Computed values

Li2TaNbO6 (R3), +2.4% uniaxial strain along [1-100], other dimensions held
functional: DFT-PBEsol
mean nearest-neighbour (NN) spacing: 1.936 angstrom
shortest Li nearest-neighbour distance: 2.056 angstrom
maximum distance from Li to its first-shell neighbors: 2.323 angstrom